Computed values

| formula | symmetry | theory | K0 [GPa] |
|---|---|---|---|
| Ta3Ti2Ca4N9 | #10 | GGA-PBEsol | 215 |
| indium disilicate (In2Si2O7) | #227 | r²SCAN | 263 |